rock-salt PbS, In substitutional on Pb, μi = μi(pure element) for every species / HSE06 (remark: not checked against measurements) / formation energy with the Fermi level at midgap: 0.07 eV / favoured charge state with the Fermi energy at the middle of the band gap: 1 e / defect formation energy of the +1 charge state for EF at the valence band edge: -0.33 eV / defect formation energy of the -1 charge state for EF at the valence band edge: 1.09 eV
OH-terminated amorphous SiO2 (4.1 OH nm⁻²), band of the Si-O stretch of OH bonded to Si (the 3rd highest in wavenumber of 3 such; one mode per cell) at the reacting site after the step (O)2Hf(NEtMe)2* + H2O → (O)2Hf(NEtMe)(OH)* + HNEtMe (earlier: Hf(NEtMe)4 binds at O-H and loses NEtMe as HNEtMe, then the grafted group loses NEtMe as HNEtMe to another O-H), cell area 1.5 nm² / rev-vdW-DF2 (remark: one small patch, and a learned potential made the glass; the product may have lower forms) / mean bond length ⟨r⟩ of the stretching bonds: 1.652 Å
As_Ga near the interface of pseudomorphic In0.5Ga0.5As on InP(001), 8.1 Å from the interface 1 plane, in In0.5Ga0.5As, coordinated to 4 As / HSE06 (remark: one site in one model) / total spin moment in charge state 0: 0.00 Bohr magnetons / As–As bond length, the shortest bond of the As atom, in charge state 0: 2.587 Å / atomic charge of As in the intrinsic atomic orbital basis, charge state 0: 0.21 e
NbAs in I41md, freestanding 1.13 nm (112) film, 10-atomic-layer slab with inequivalent surfaces, ordered O overlayer adsorbed on the Nb-terminated top at a coverage of 3.2 atoms nm⁻², current in the [1-10] direction at 300 K / RPBE on rescaled r²SCAN geometries (remark: not checked against measurements; functionals differ widely on its moments) / width-normalized ballistic conductance at ΔEF = -0.2 eV: 1.15 G₀/nm / width-normalized ballistic conductance at ΔEF = -0.1 eV: 1.32 G₀/nm / width-normalized ballistic conductance at ΔEF = +0.1 eV: 2.03 G₀/nm / width-normalized ballistic conductance at ΔEF = +0.2 eV: 2.83 G₀/nm
amorphous ternary oxide containing gallium and zinc in a mole ratio of 1 to 2, O atom (bonded to 2 Ga and 2 Zn; 3.64 Å from the defect) at an O vacancy (charge 0; the missing O was bonded to 1 Ga and 3 Zn; nearest metals Ga at 1.4 Å, Zn at 1.6 Å, Zn at 2.2 Å, Zn at 2.3 Å and Zn at 3.2 Å) / LAK on r²SCAN geometries (remark: such values missed their lab check; a learned potential made the glass) / oxygen-17 quadrupolar coupling C_Q: 1.63 MHz
bilayer of BiTeBr (Te-Bi-Br from the bottom) on BiTeBr (Br-Bi-Te from the bottom) in AcB CaB stacking, stacking order: bottom → top, anions: uppercase / HSE06 on r²SCAN+rVV10 geometries (remark: not checked against measurements) / calculated band gap Eg: 1.76 eV
BPSG with an atomic ratio B:P:Si = 3:2:14 (modeled as Si28B6P4O75), reaction Si-O + H2S → Si-SH + H-O of one molecule with one Si-O bond, for one 1.62 Å Si–O bond chosen for its low-energy transition state, attacked Si coordinated by 4 O, leaving O by 2 Si, Si–O–Si angle 144° / r²SCAN on r²SCAN+rVV10 geometries (remark: the same calculation in r2SCAN+rVV10 missed its lab check on reaction energies; the glass is a bond-switching model) / reaction energy relative to the gas-phase molecule and the pristine glass (negative = exothermic): 0.86 eV
Si(110):H with a single H on every topmost Si atom, O atom (in CH3O2; bonded to C, and to Si of the surface) of reacted HCOOH (turned into CH3O2 (with H from the slab, on Si)), surface concentration Γ = 0.80 nm⁻² / PBEsol ΔSCF on r²SCAN+rVV10 geometries (remark: not checked against measurements; other products may be lower) / EB(O 1s) − EB(O 1s, O bonded to C in HCOOH gas): -2.48 eV